Simulation summary

formula & symmetry & case & method & remark & result \\
\hline
amorphous SiO2 surface with an OH density of 4.1 nm⁻² & - & (1,3-cyclohexadiene)(p-cymene)ruthenium adsorbed on a full inhibitor layer of acetic acid (bound by AcOH + OH* → C2H3O2* + H2O; 3.4 per nm²), less one molecule per cell,, A = 1.45 nm², P = 10 Pa & transition-state theory on r²SCAN+rVV10 & not checked against measurements; one patch of a glass that a learned potential made; the slab has a lower form; with estimated vibrations & base-10 logarithm of the equilibrium fractional coverage of the intact adsorbate at 250 °C, without reactions -7.0 \\
amorphous InGaZnO4 generated with a cooling rate of 3 K/ps & - & Zn atom (bonded to 4 O at 1.94 to 2.12 Å), defect-free, melt-quenched sample 1 & r²SCAN with semicore states & such values missed their lab check; a learned potential made the glass & ⁶⁷Zn NQCC (C_Q) 16.4 MHz \\
the reaction Al(C2H5)F* → AlF* + C2H5* on Al/Co-terminated CoAl(110) & - & - & rev-vdW-DF2 & this method missed its lab check & activation energy from the adsorbed reactant 0.25 eV \\
gas-phase ion-pair formation e⁻ + TaF5(OMe2) → TaF5⁻ + Me2O⁺ + e⁻ & - & - & r²SCAN-D4//ωB97X-D3(BJ) & not checked against measurements & thermodynamic threshold energy at 0 K 9.50 eV \\
clean (100) facet of TiN & - & ordered monolayer of the carboxylic acid C5H10O2 (R-COOH → RCOO* + ½ H2, R = butyl), molecular coverage 3.2 nm⁻², 2 per periodic cell & BEEF-vdW on rev-vdW-DF2 geometries & this kind of calculation missed its lab check; such changes were mostly too negative & work function change upon coating 0.31 eV \\
the gas-phase dissociation disilazane → SiH3NH + SiH3 & - & - & r²SCAN-D4//ωB97X-D3(BJ) & not checked against measurements & bond dissociation energy at 0 K 4.29 eV \\
non-polar orthorhombic (Pbcn) HfO2 with Y on 6.25% of the cation sites and compensating vacancies on 1.56% of the O sites, with the dopants filling adjacent cation planes in turn, normal to the polar phase's b axis & - & stress-free, Hf30Y2O63 cell & r²SCAN+rVV10 & - & effective CN of Y 5.3; average first-shell bond length of Y 2.214 Å; effective CN of Hf 5.8; average first-shell bond length of Hf 2.079 Å; effective CN of O 2.9; average first-shell bond length of O 2.084 Å \\
MeCp adsorbed on Rh(211) & - & - & rev-vdW-DF2 & - & Bader charge on the adsorbate (net) -0.12 e; work function shift on adsorption at 1 adsorbate per 1.07 nm² -0.75 eV; upper end of the adsorbate's harmonic vibrational spectrum 3094 cm-1 \\
niobium (Nb) & Im-3m, cubic & freestanding 0.48 nm (111) film, 5 monolayers & r²SCAN & this method missed its lab check on elements' work functions & workfunction ϕ 3.59 eV \\
the intermediate in the aqueous cleavage of the Si-N bond of Si(OH)3-NHSi(CH3)3 (a cluster model of SiCN) by HF & - & 3 further explicit waters, etchant at 1 mol/L, associative path; at this point: adduct & B3LYP-D4/C-PCM & - & length of the Si–N bond to the leaving group 1.943 Å; new Si–F bond length 1.718 Å; ∠(new bond, bond to LG) 179 deg \\
gas-phase bond fission of GeHBr yielding GeBr + H & - & - & CCSD(T)//ωB97X-D3(BJ) & not checked against measurements & bond dissociation energy at 0 K 2.78 eV \\
CH3N on Al-terminated RuAl(100) & - & - & rev-vdW-DF2 & - & minimum adsorbate–surface N–Al distance 1.89 Å; longest C–H bond in the adsorbed species 1.12 Å; length of the C–N bond in the adsorbed state 1.45 Å \\